Simulation summary

AlNiRhMn [No. 47]; LDA; computed bandgap: 0.00 eV
Al2Hf5N3 [No. 166], uniaxial [11-20] strain of +0.5%; r2SCAN; computed bandgap: 0.00 eV
Ti2AgLi3Cs4Te8 [No. 5], (001)-plane biaxial strain: -1%; mBJ; computed bandgap: 1.69 eV
HgZnSTe [R3m]; B3PW91; computed bandgap: 0.88 eV
NbLa3O7 [No. 63], uniaxial [010] strain of +2.4%; WC; computed bandgap: 3.04 eV; vs experiment: unstrained NbLa3O7 (phase not stated): band gap 3.9 eV (powder)
Ni5Co [No. 123]; optB86b-vdW; computed bandgap: 0.00 eV
HgAg2SiS2Se2 [No. 42]; LDA (remark: doubtful: the gap is so narrow that the bands may be crossed or inverted); computed bandgap: 0.08 eV
Ti3PbO7 [No. 11], uniaxial [010] strain of +3%; B1WC; computed bandgap: 3.28 eV
Cu2MgBaP2 [No. 164], (10-10) in-plane biaxial strain of +3%, no out-of-plane cell relaxation; PBEsol; computed bandgap: 0.00 eV
ordered Mg0.5Zn0.5PbS2 [No. 82], under 3 GPa pressure; HSE06; computed bandgap: 1.95 eV
Sn3In3Au4Sb2 [No. 160], (0001)-plane biaxial strain: +0.5%; optB88-vdW; computed bandgap: 0.00 eV
ordered Ta0.75Nb0.25 [No. 63], +3.38% [001]/[100] shear strain; WC; computed bandgap: 0.00 eV